DFT results

Within GGA-PBEsol, trigonal NbTi5C6 [P-3m1] ([0001] axis strained uniaxially by -1.5%) is found to have a volume of 10.0 Å³/atom.
Within HSE, Mg2CaBN3 [P63/mmc] is found to have a volume of 14.3 Å³/atom.
orthorhombic Na3NbS2Se2 [Fmm2] was studied in OFR2, where its volume equals 23.4 Å³/atom.
rhombohedral Sn3PtS7Te [R3m] was studied in GGA-PBEsol, where its volume equals 23.9 Å³/atom.
tetragonal RbNa2TeH [P4/mmm] was studied in HSE, where its volume equals 27.0 Å³/atom.
Within WC, trigonal RbKZn2Sb2 [P-3m1] is found to have a volume of 31.5 Å³/atom.
Within GGA-PBEsol, monoclinic InSbSe4 [C2/m] is found to have a volume of 24.3 Å³/atom.
Within r2SCAN+rVV10, TiSeTe [P3m1] is found to have a volume of 24.8 Å³/atom.
Within PET-OMat-S+D3(BJ) (machine-learned potential), Zr2PbGeS6Se2 [Cm] is found to have a volume of 22.8 Å³/atom.
rhombohedral Ta2W4Mo [R-3m] was studied in GGA-PBEsol, where its volume equals 16.1 Å³/atom.
Within PET-OMAD-S (machine-learned potential), Ca7Be [P-6m2] is found to have a volume of 35.3 Å³/atom.
Within PET-MAD-S 1.6 (machine-learned potential), triclinic ZnAlGaSe2STe [P1] is found to have a volume of 25.1 Å³/atom.
rhombohedral W2GaC [R3m] was studied in HSE, where its volume equals 13.1 Å³/atom.
tetragonal InGa2AlP4 [I-4] was studied in PET-OMAD-S (machine-learned potential), where its volume equals 21.4 Å³/atom.
Ba2SrHf3O9 [P-3m1] was studied in OFR2, where its volume equals 14.1 Å³/atom.
tetragonal Sr4CuAu [P4/mmm] was studied in GGA-PBEsol, where its volume equals 35.3 Å³/atom.
monoclinic AlGeP [Cm] was studied in r²SCAN, where its volume equals 21.4 Å³/atom.
orthorhombic Sc2Ni2Ge [Immm] ((010) plane strained biaxially by +2%) was studied in GGA-PBEsol, where its volume equals 15.7 Å³/atom.
Within r2SCAN+D3(BJ)-ATM, orthorhombic Be3CdSe2Te2 [Fmm2] is found to have a volume of 22.2 Å³/atom.
tetragonal ordered Mg0.5Zn0.5O [P4/mmm] was studied in PBEsol+D3(BJ), where its volume equals 9.3 Å³/atom.
trigonal PtAgBi2 [P-3m1] was studied in AM05, where its volume equals 23.9 Å³/atom.
hexagonal Sc2SbBi [P63/mmc] (external pressure of 1 GPa) was studied in HSE, where its volume equals 26.0 Å³/atom.
Within r²SCAN, Nb2VZn [P4/mmm] is found to have a volume of 15.8 Å³/atom.
Within MACE-MPA-0 (machine-learned potential), NbCuAl [P4/nmm] is found to have a volume of 15.5 Å³/atom.